Calculated properties

According to r²SCAN, the silver–vacancy pair moving on the nickel sublattice in orthorhombic NiSi [Pnma] (orthorhombic) has a three-dimensional migration energy of 2.62 eV and an energy of the highest saddle point for an impurity jump of 1.23 eV.

According to RPA+ on HSE06's orbitals, migration of the germanium interstitial in ZnSe (charge state 0) (remark: this method missed its lab check) has a three-dimensional diffusion barrier of 0.56 eV.

According to RPA+ on HSE06's orbitals, migration of the copper interstitial in SrTiO₃ (tetragonal, charge state +2, unpaired electrons: 1) (remark: this method missed its lab check) has a three-dimensional diffusion barrier of 1.95 eV.

According to HSE06, migration of the cobalt interstitial in monoclinic Al₂O₃ [C2/m] (θ-phase, charge state 0, unpaired electrons: 1) has an Em along [0 1 0] of 0.03 eV.

At the r²SCAN level, migration of the zirconium interstitial in tetragonal HfSiO₄ [I4₁/amd] (zircon-type, charge state +2) shows an Em along [0 0 1] of 0.30 eV and an upper-bound estimate of the three-dimensional migration energy barrier of 2.34 eV.

At the RPA+ on r2SCAN's orbitals level, the zinc–vacancy pair moving on the boron sublattice in BAs (zinc-blende, charge state -4) (remark: The guest and the vacancy have formal charges of one sign, so they may repel, and be kept together only by the definition; In r2SCAN a form with the empty site further from the guest, or the host further rearranged, lies up to 0.2 eV below the lowest compact form; The r2SCAN search in 216 sites also met a path whose top is at only about 3.1 eV; r2SCAN's gap at that k-point is only 0.31 eV in one structure, and the RPA is unsure at small gaps; this method missed its lab check) shows a three-dimensional diffusion barrier of 3.85 eV.

According to r²SCAN, migration of the hydrogen interstitial in GeO₂ (α-quartz, charge state +1) (remark: this method missed its lab check) has a three-dimensional diffusion barrier of 0.30 eV.

According to HSE06, Zr migration by the interstitial mechanism in AlN [P63mc] (wurtzite, charge +4) (remark: In r2SCAN a form with the displaced host atom further from the guest, or the host further rearranged, lies up to 0.6 eV below the lowest compact form) has an E_mig within the (0 0 1) plane of 1.81 eV.

At the HSE06 level, migration of the calcium interstitial in cubic BN [F-43m] (zinc-blende, charge state +2) (remark: In r2SCAN a form with the displaced host atom further from the guest, or the host further rearranged, lies up to 0.3 eV below the lowest compact form) shows a three-dimensional migration energy of 2.27 eV.

According to RPA+ on HSE06's orbitals, the titanium–vacancy pair moving on the zinc sublattice in ZnO (charge state 0) (remark: this method missed its lab check) has an E_mig (within the (0 0 1) plane) of 1.46 eV.

At the HSE06 level, Hf migration by the interstitial mechanism in GaP (zinc-blende, charge 0, unpaired electrons: 2) shows a three-dimensional diffusion barrier of 1.21 eV.

At the r²SCAN level, migration of the sodium interstitial in HfO₂ (monoclinic, charge state +1) (remark: this method missed its lab check) shows an E_mig (within the (-1 0 2) plane) of 2.66 eV.

According to r2SCAN on a learned potential's paths, Al migration by the vacancy mechanism in Ti3AlC2 [P63/mmc] (path: the easiest) has a migration energy ΔEm of 0.93 eV.

At the HSE06 level, migration of the germanium interstitial in Si (charge state +2) (remark: In r2SCAN, at the highest saddle, a mostly empty level lies below the host's valence edge, so the defect may not quite hold this charge there; In earlier runs, with structures that HSE06 relaxed itself, its barrier was 1.39 eV, so r2SCAN's may not suit this or the later methods) shows a three-dimensional diffusion barrier of 1.53 eV.

At the HSE06 level, migration of the lanthanum interstitial in orthorhombic YF₃ [Pnma] (orthorhombic, charge state +3) (remark: In r2SCAN a form with the displaced host atom further from the guest, or the host further rearranged, lies up to 0.4 eV below the lowest compact form) shows an E_mig within the (1 0 0) plane of 1.88 eV.

At the CCSD(T) embedded in RPA+ level, migration of the zinc interstitial in AlAs (charge state +2) shows a three-dimensional diffusion barrier of 0.69 eV.